Compound  Space group  Case  Method  Remark  Defect formation energy [eV]
monoclinic Bi5S7  C2/m, monoclinic  neutral vacancy on the Bi sublattice (VBi) (site 1 of 3), 36-site supercell, μ_Bi at the Bi-rich limit  PBEsol  -  -0.4
tetragonal Zr4MoIr3  I4/mmm, tetragonal  neutral vacancy on the Zr sublattice (VZr), vs. pure elements, 32 atoms/cell  vdW-DF2  doubtful: it includes the strain energy of another functional's geometry  2.1